Calculated properties

HSE06 gives the Ru interstitial (Ruᵢ) in alpha-Al₂O₃ [R3̄c] (charge state 0, total spin 1, approximate point group S₆) (remark: the ground state is unsure) a net spin magnetization summed over all Al sites of -0.02 electrons, a net spin magnetization summed over all O sites of 0.41 electrons and a net spin magnetization summed over all Ru sites of 1.60 electrons. DD-PBE0 on HSE06 geometries gives Al-site Mo (Mo_Al) in wurtzite AlN (Q = +2, S = 1/2, point group ~Cs) a net spin magnetization summed over all Al sites of 0.07 electrons, a net spin magnetization summed over all Mo sites of 0.76 electrons and a net spin magnetization summed over all N sites of 0.17 electrons. r2SCAN on HSE06 geometries predicts that a P–Al defect pair (P_Si–Al_Si) in zircon (ZrSiO₄) (Q = +1, S = 1/2, point group ~Cs) has a net spin magnetization summed over all Al sites of -0.01 electrons, a net spin magnetization summed over all O sites of 1.04 electrons, a net spin magnetization summed over all P sites of 0.00 electrons, a net spin magnetization summed over all Si sites of 0.00 electrons and a net spin magnetization summed over all Zr sites of -0.03 electrons. HSE06 gives a C–Al defect pair (Cᵢ–Al_C) in cubic diamond (C) (q = 0, S = 1/2, approximately C1 symmetry) a net spin magnetization summed over all Al sites of 0.00 electrons and a net spin magnetization summed over all C sites of 1.00 electrons. DD-PBE0 on HSE06 geometries predicts that a F–Al defect pair (F_O–Al_Zr) in ordered Hf₀.₅Zr₀.₅O₂ [Pc] (polar orthorhombic phase, alternating Hf/Zr (001) layers, charge state +1, S = 1/2, O site coordinated by 2 Hf and 1 Zr (average distance 2.11 Å), approximately C1 symmetry) (remark: a lower, rearranged state exists) has a net spin magnetization summed over all Al sites of -0.01 electrons, a net spin magnetization summed over all F sites of 0.00 electrons, a net spin magnetization summed over all Hf sites of -0.01 electrons, a net spin magnetization summed over all O sites of 1.02 electrons and a net spin magnetization summed over all Zr sites of 0.00 electrons. PBEsol on HSE06 geometries gives a P–Al defect pair (P_Si–Al_Si) in sinoite (Si₂N₂O) (q = -1, S = 1/2, approximately C1 symmetry) (remark: this charge is never the stable one) a net spin magnetization summed over all Al sites of 0.00 electrons, a net spin magnetization summed over all N sites of 0.31 electrons, a net spin magnetization summed over all O sites of 0.21 electrons, a net spin magnetization summed over all P sites of 0.41 electrons and a net spin magnetization summed over all Si sites of 0.06 electrons. DD-PBE0 on HSE06 geometries gives a N–Al defect pair (N_O–Al_Mg) in periclase (MgO) (charge state +1, total spin 1/2, approximate point group C2v) a net spin magnetization summed over all Al sites of -0.01 electrons, a net spin magnetization summed over all Mg sites of 0.06 electrons, a net spin magnetization summed over all N sites of 0.80 electrons and a net spin magnetization summed over all O sites of 0.14 electrons. PBEsol on HSE06 geometries predicts that Al on Ge's site in alpha-quartz GeO2 [P3121] (charge +1, spin 1, about C2 symmetry) has a net spin magnetization summed over all Al sites of -0.01 electrons, a net spin magnetization summed over all Ge sites of -0.03 electrons and a net spin magnetization summed over all O sites of 2.04 electrons. PBEsol on HSE06 geometries predicts that Al on La's site next to a vacancy of O in hexagonal La2O3 [P-3m1] (charge +1, spin 1/2, on the O site with 6 La at a mean 2.73 Å, about Cs symmetry) has a net spin magnetization summed over all Al sites of 0.01 electrons, a net spin magnetization summed over all La sites of 0.71 electrons and a net spin magnetization summed over all O sites of 0.28 electrons. DD-PBE0 on HSE06 geometries gives a Si–Al defect pair (Si_Y–Al_Y) in cubic Y₂O₃ [Ia3̄] (charge state 0, total spin 1/2, Y sites with CN = 6 (avg. Y–O 2.28 Å) and CN = 6 (avg. 2.28 Å), point group ≈ C1) (remark: this charge is never the stable one) a net spin magnetization summed over all Al sites of 0.00 electrons, a net spin magnetization summed over all O sites of 0.38 electrons, a net spin magnetization summed over all Si sites of 0.01 electrons and a net spin magnetization summed over all Y sites of 0.62 electrons. r2SCAN on HSE06 geometries gives Al on Si's site next to Te on Si's site in diamond cubic Si [Fd-3m] (charge 0, spin 1/2, about C3v symmetry) (remark: the cell is far too small for this state) a net spin magnetization summed over all Al sites of 0.01 electrons, a net spin magnetization summed over all Si sites of 0.96 electrons and a net spin magnetization summed over all Te sites of 0.02 electrons.